DFT results

At the HSE06 on r²SCAN geometries level, an O atom (bonded to 2 In and 2 Zn; 1.53 Å from the defect) at an O vacancy (charge +2; the missing O was bonded to 1 In and 3 Zn; nearest metals In at 2.0 Å, Zn at 2.0 Å, Zn at 2.3 Å, Zn at 3.1 Å and Zn at 3.2 Å) in underdense amorphous InGaZnO4 of density 4.75 g/cm³ (remark: such values missed their lab check; a learned potential made the glass) shows a ¹⁷O QCC (C_Q) of 2.93 MHz.